DFT results

HSE06 + SOC predicts that hole transport in Ca2LaAgSe4 (space group P2/m, no. 10) has a maximum power factor per unit relaxation time (PF/τ) at 300 K of 22 ×10¹⁰ W/(m K² s), a maximum power factor per unit relaxation time (PF/τ) at 600 K of 43 ×10¹⁰ W/(m K² s) and a maximum power factor per unit relaxation time (PF/τ) at 900 K of 52 ×10¹⁰ W/(m K² s).
r2SCAN+rVV10 predicts that AgAlGeSe4 (space group I-4, no. 82) (evaluated at temperature T = 300 K) has a percentage ratio of third-order to harmonic forces under classical thermal sampling of 19, a four-phonon scattering as a percentage of all scattering of heat-carrying phonons of 15 and a tunnelling contribution as a percentage of thermal conductivity of 3.
r2SCAN + SOC gives hole transport in HgP2 (space group R3m, no. 160) (remark: The undoped crystal's own electrons and holes change the coefficient by 10 μV/K or more up to 10¹⁸ per cm³ at 600 K and up to 10¹⁹ at 900 K, and the second set's often at heavier doping and lower temperature too. Those values, of which some even have their sign reversed, hang on the gap, and on giving electrons and holes the same relaxation time. r2SCAN usually makes a gap too narrow. HSE06 gives these bands a gap of 0.66 eV) a maximum power factor per unit relaxation time (PF/τ) at 300 K of 90 ×10¹⁰ W/(m K² s), a maximum power factor per unit relaxation time (PF/τ) at 600 K of 200 ×10¹⁰ W/(m K² s) and a maximum power factor per unit relaxation time (PF/τ) at 900 K of 280 ×10¹⁰ W/(m K² s).
HSE06 + SOC predicts that free carriers (electrons) in BaMgP2O7 (space group P21/c, no. 14) has a maximum power factor per unit relaxation time (PF/τ) at 300 K of 3.0 ×10¹⁰ W/(m K² s), a maximum power factor per unit relaxation time (PF/τ) at 600 K of 8.3 ×10¹⁰ W/(m K² s) and a maximum power factor per unit relaxation time (PF/τ) at 900 K of 15 ×10¹⁰ W/(m K² s).
r2SCAN meta-GGA predicts that Y2ZrO5 (space group Pnma, no. 62) (evaluated at temperature T = 300 K) has a κ_L along a in a single 100 nm grain of 3.9 W m-1 K-1, a lattice thermal conductivity along the b axis within a single 100 nm grain of 5.5 W m-1 K-1 and an intragrain lattice thermal conductivity along c for a grain size of 100 nm of 4.7 W m-1 K-1.
r2SCAN meta-GGA gives Ba2LaZn2TaO8 (space group P4/mmm, no. 123) (remark: without LO-TO splitting) a maximum zone-center phonon frequency (no LO-TO splitting) of 738 cm⁻¹.
r2SCAN and HSE06 gives BaCuTeO6 (space group P312) a wavenumber ν̃ of the most intense IR line of 477 cm⁻¹, an absolute infrared intensity of the most intense band of 2423 km/mol, a summed IR intensity ΣI_IR of 4517 km/mol and a frequency of the highest polar LO mode of 686 cm⁻¹.
r2SCAN meta-GGA gives SrPt2O6 (space group P-31m, no. 162) a one-dimensional r.m.s. amplitude of vibration of strontium atoms at 298 K of 0.096 angstrom, a one-dimensional r.m.s. amplitude of vibration of platinum atoms at 298 K of 0.076 angstrom and a one-dimensional r.m.s. amplitude of vibration of oxygen atoms at 298 K of 0.102 angstrom.
r2SCAN+U gives LiLa2FeO6 (space group R-3, no. 148) a mean phonon frequency ⟨ω⟩ for Li atoms of 396 cm⁻¹, a mean phonon frequency ⟨ω⟩ for La atoms of 123 cm⁻¹, a mean phonon frequency ⟨ω⟩ for Fe atoms of 354 cm⁻¹ and a mean phonon frequency ⟨ω⟩ for O atoms of 393 cm⁻¹.
r2SCAN + SOC predicts that Ca5Te4S (space group Immm) has a Seebeck coefficient α at 900 K without doping of -219 μV K⁻¹.
r2SCAN meta-GGA predicts that perovskite LaZrO2N has a dimensionless Fröhlich coupling strength for electrons of 1.65, a polaron binding energy for electrons of 117 meV, a polaron-renormalized electron effective mass of 0.82 m_e and a mean LO phonon frequency ω_LO of 70 meV.
r2SCAN+U gives GaGeMoO6 (space group P42nm, no. 102) a one-dimensional r.m.s. amplitude of vibration of gallium atoms at 0 K of 0.035 angstrom, a one-dimensional r.m.s. amplitude of vibration of germanium atoms at 0 K of 0.033 angstrom, a one-dimensional r.m.s. amplitude of vibration of molybdenum atoms at 0 K of 0.030 angstrom and a one-dimensional r.m.s. amplitude of vibration of oxygen atoms at 0 K of 0.051 angstrom.